- Pd6ScMg in P4/mmm, #123, neutral Pd-on-Mg antisite (PdMg), 32-atom cell, from the pure elements: MACE-MPA-0 (machine-learned potential) defect formation energy 1.9 eV
- Ga12PtY4 in Im-3m, #229, In atom occupying a Ga lattice site (InGa) (12-fold site), 1 in 24: DFT-r2SCAN DOS within ~0.4 eV of E_F 0.230 states/eV per atom
- SnSr4O6 in R-3c, #167, neutral Sr vacancy defect (VSr) (6-fold site), 44-atom cell, from the pure elements: DFT-r2SCAN defect formation energy 7.8 eV
- CsRbY2Se4 in P-6m2, (11-20) surface, 6.3 Å film: N12-SX calculated band gap E_g 2.5 eV
- CuKTe, (11-20) film, about 11 Å thick (on the ordered crystal's own axes), with Cs for the outermost K: DFT-PBEsol electron affinity (EA) 2.1 eV
- PbSnBe2PAs3 in P1, #1: DFT-PBEsol formation energy per atom -0.1 eV per atom
- MnTlAsI6 in P312, #149: DFT-r2SCAN largest local spin magnetic moment μ_spin 4.618 μB
- TiHfGe(001) surface in I4/mmm, #139, 7.4 Å film: PBEsol+DMFT calculated band gap E_g 0.0 eV
- Cu4CsSe3 in P4/mmm, #123, neutral Cu vacancy defect (VCu), 32-atom cell: SOGGA DOS within ~0.4 eV of E_F 0.535 states/eV per atom
- Sc2PBi in R-3m, #166: DFT-r2SCAN lattice constant a 3.928 angstrom, unit cell dimension c 20.26 angstrom
- NbAu2 in P6/mmm, (10-10) surface, 4.0 Å film: DFT-PBEsol calculated band gap E_g 0.0 eV
- Zn2Si3O8 in C2/m, #12, neutral O vacancy defect (VO) (next to 3 Si and 1 Zn), 39-atom cell, from the pure elements: DFT-PBEsol defect formation energy 5.9 eV
- PbHg3Te4 in Pm-3m, #221: DFT-r2SCAN K_0 48 GPa
- tetragonal TiSrO3, W atom occupying a Sr lattice site (WSr), 1 in 8: DFT-r2SCAN substitution energy E_sub 9.1 eV
- GeSiC in I41md, (110) surface, 3.6 Å film: DFT-r2SCAN mean nearest-neighbour (NN) spacing 1.808 angstrom, vertical distance between the film's topmost and bottommost nuclei 2.665 angstrom, closest atom–atom distance 1.373 angstrom
- Ba4P2O(110) surface in Cmce, #64, 13.0 Å film: HISS+SOC calculated E_g^dir 1.562 eV
- fergusonite YNbO4 in C2/c, Na substituting for Nb, 1 in 4: DFT-PBEsol net spin magnetisation per cell 4 μB, largest local spin magnetic moment μ_spin 0.541 μB
- Zn2Ag4YSr9 in Cm, #8, far pair: DFT-PBEsol DOS within ~0.4 eV of E_F 0.874 states/eV per atom, pair interaction energy (negative = attractive) -0.039 eV
- Ru4Co3Au2 in Fmm2: HSEsol (remark: not the ground state; doubtful: it relaxed to a cell whose proportions differ from the given one's by over 8%) net magnetization 1.2 μ_B/atom
- HfIr2Zn in Fm-3m, neutral Hf vacancy, 32-atom cell: DFT-HSE06 (remark: doubtful) DOS within ~0.4 eV of E_F 0.236 states/eV per atom
- NiPdK2H6 in P-3m1, #164, Cu atom occupying a Ni lattice site (CuNi), 1 in 6: DFT-PBEsol substitution energy E_sub 0.8 eV
- La2Ni2Ga in C2/c, Zn substituting for Ga, 1 in 6: BEEF-vdW (remark: doubtful: it includes the strain energy of another functional's geometry) substitution energy E_sub 0.6 eV
- CuNi4Co(101) surface in P4/mmm, #123, 4.8 Å film: DFT-HSE06 (remark: doubtful) work function 4.1 eV
- ZrCaO3(11-20) surface in R3c, #161, 5.6 Å film: DFT-HSE06 E_vac − E_VBM 6.6 eV
- Ti4ZnInN2 in P-6m2, C substituting for N, 1 in 8: DFT-HSE06 DOS within ~0.4 eV of E_F 0.317 states/eV per atom
- CuRhCa3(001) surface in Pmmn, #59, 12.9 Å film: GAM DOS within ~0.2 eV of E_F 0.683 states/eV per atom
- Al12Nb3Ti in Im-3m, #229: DFT-HSE06 DOS within ~0.4 eV of E_F 0.418 states/eV per atom
- Cs4F3Br in Pmmm, #47: DFT-r2SCAN atomic volume 33 Å³ per atom
- Al4RuCo7Ta4 in P-43m, #215: PBEsol+DMFT maximum PM-phase persistent d-shell moment 0.503 μB, largest instantaneous d-shell moment m_inst 1.467 μB, quasiparticle mass renormalization 1.740
- Al3RhNb2 in P63/mmc, #194: TASK DOS within ~0.4 eV of E_F 0.534 states/eV per atom
- Co2PdGe2(100) surface in P4/mbm, #127, 10.2 Å film: DFT-r2SCAN (remark: doubtful) DOS within ~0.2 eV of E_F 0.554 states/eV per atom, DOS spin polarization near E_F -8.05 %, largest local spin magnetic moment μ_spin 1.760 μB
- Rb2LiCrBr6 in P-3m1, (10-10) surface, 6.3 Å film: DFT-HSE06 largest local spin magnetic moment μ_spin 3.033 μB